DFT results

Calculations on glassy germanium-arsenic-tellurium-selenium (18 at.% Ge, 27 at.% As, 28.6 at.% Te and 26.4 at.% Se) with r2SCAN+D3 (remark: a learned potential made the glass) yield a formation energy of -0.00313 eV/atom.

With r²SCAN, we obtain for amorphous Al61Si39 oxynitride with 13% N (remark: a learned potential made the glass) a formation energy of -2.746 eV/atom.